formula & space group & system & functional & remark & result \\
\hline
Ag2PtCuAl2 & C2 & - & PET-OMat-S (machine-learned potential) & doubtful: the cells may differ in a second way, such as a distortion that only some of them made, so their differences needn't come from the stated change & average volume per atom 15.7 Å^3/atom \\
LaPdSi & I41md & +2.25% uniaxial strain along [110] & r²SCAN+SOC & - & average volume per atom 22.6 Å^3/atom \\
Si4C3Ge & Pmm2 & +1% biaxial strain in the (001) plane & r²SCAN & - & cell length a 3.153 angstrom; lattice parameter b 6.817 angstrom; c 4.641 angstrom; crystal density 3.679 g/cm³; mean nearest-neighbour distance 1.967 angstrom; distance from germanium to the closest atom in its first coordination shell 2.308 angstrom \\
Mo-Ni compound Mo3Ni & No. 223 & - & HSE06 & - & bulk modulus 276 GPa \\
Hf2TaS3Te3 & P3m1 & - & rVV10 & - & density of states within about 0.2 eV of the Fermi energy 0.507 states/eV per atom; Hill shear modulus 21.15 GPa; VRH-averaged elastic modulus E 52.71 GPa; elastic stiffness coefficient c11 93.57 GPa; elastic stiffness coefficient c12 21.26 GPa; elastic stiffness coefficient c13 13.80 GPa \\
ordered Ga0.4Al0.6P & No. 8 & - & SevenNet-l3i5 (machine-learned potential) & - & average volume per atom 20.8 Å^3/atom \\
copper bismuth selenide Cu3BiSe4 & No. 215 & - & PET-OMat-S (machine-learned potential) & - & min. optical phonon freq. at Γ (imag. as negative) 40.33 cm^-1 \\
silver cobalt bromide Ag2CoBr4 & No. 121 & - & BEEF-vdW & - & heat of formation -0.53 eV/atom \\
hafnium zirconium carbide HfZr2C3 & No. 156 & - & PBEsol & - & calculated electronic band gap 0.37 eV \\
Al3P2As & C2/m & - & PET-OMAD-S (machine-learned potential) & - & Hill shear modulus 35.04 GPa; VRH-averaged elastic modulus E 90.01 GPa; Poisson's ratio (Voigt–Reuss–Hill average) 0.284; Vickers hardness HV from an empirical formula 5.292 GPa; longitudinal wave speed cL in a polycrystal 6.497 km/s; transverse sound velocity vt of the polycrystalline aggregate 3.567 km/s \\
Ag2HgSiS4 & No. 121 & - & r²SCAN & - & min. optical phonon freq. at Γ (imag. as negative) 22.90 cm^-1 \\
PdCuIn4 & P4/mmm & - & r²SCAN & - & heat of formation -0.28 eV/atom \\